## ZnBeO2 [Pna21], gap: HSE06, wavelength: 589, thickness: 500
r²SCAN with independent particles and HSE06's gap, at 589 nm results
refractive index n at 589 nm (below the direct band gap): 1.84
birefringence at 589 nm (if below the direct band gap): 0.026